{"formula": "IrPtNi2Al4", "sg": "I4mm, #107", "case": "(100) face, film 4.1 angstroms in thickness", "xc": "HSE06 hybrid DFT", "work function [eV]": 4.91}